* CdGaSbTe (space group R3m, rhombohedral): HSE06 calculated least direct gap 0.69 eV, calculated band gap with spin-orbit coupling 0.42 eV
* AlHfTaO6 (space group Pbcn): HSE06 calculated least direct gap 5.41 eV, calculated band gap with spin-orbit coupling 5.28 eV
* Na2Sr2Th3N6 (space group R-3m, rhombohedral): HSE06 calculated least direct gap 2.20 eV, calculated band gap with spin-orbit coupling 1.87 eV
* Rb2ScCuP2 (space group P-4m2): HSE06 calculated least direct gap 2.05 eV, calculated band gap with spin-orbit coupling 2.02 eV
* RhSbSe (space group P213, cubic): HSE06 calculated least direct gap 1.54 eV
* ScSe2 (space group C2/m, monoclinic): HSE06 calculated least direct gap 1.70 eV, calculated band gap with spin-orbit coupling 0.89 eV
* Cu2WTe4 (space group I-42m, tetragonal): HSE06 calculated least direct gap 1.29 eV, calculated band gap with spin-orbit coupling 0.93 eV
* Cs2CaSiTe4 (space group I-42m, tetragonal): HSE06 calculated least direct gap 2.46 eV, calculated band gap with spin-orbit coupling 2.18 eV
* CaGeO3 (space group I41/a, tetragonal): HSE06 calculated least direct gap 4.65 eV, calculated band gap with spin-orbit coupling 4.58 eV
* Mg2BeS3 (space group Cmc21, orthorhombic): HSE06 calculated least direct gap 4.90 eV, density 2.18 g/cm³, energy above competing phases 42 meV/atom
* CdZnO2 (space group Pna21, orthorhombic): HSE06 calculated least direct gap 1.62 eV, density 6.25 g/cm³, energy above competing phases 13 meV/atom
* BaCdThTe4 (space group Ama2, orthorhombic): HSE06 calculated least direct gap 2.16 eV, calculated band gap with spin-orbit coupling 2.08 eV